| compound | space group | theory | result |
|---|---|---|---|
| rhombohedral Cs2KCu3P2 | R-3m | r2SCAN+rVV10 | number of 3p electrons per phosphorus atom in filled states 4.5; normalized first moment of the occupied P 3p projected density of states about the VBM -2.02 eV |
| orthorhombic Co3Pt | Imm2 | r²SCAN | volume per atom 12.1 Å³/atom |